Formula  Symmetry  Method  Remark  Enthalpy of mixing ΔH_mix from the Pa-3 end members ZnO2 and CdO2 [meV/atom]
ordered Zn0.75Cd0.25O2  R-3  WC  doubtful: it includes the strain energy of another functional's geometry  20.13